formula, space group, case, functional, minimum optical phonon frequency ω_min at the Γ point (imaginary modes negative) [cm⁻¹]
EuIr2Ge2, No. 139, -, MACE-MPA-0 (machine-learned potential), 67.72
Ga2In2AlN5, No. 166, same cell size and shape as Sc2In2AlN5, HSE06 hybrid DFT, -106.0
CdPbSeTe, P3m1, -, PET-OMat-S+D3(BJ) (machine-learned potential), 14.86
Pb4MgS5, No. 166, -, r2SCAN meta-GGA, 31.99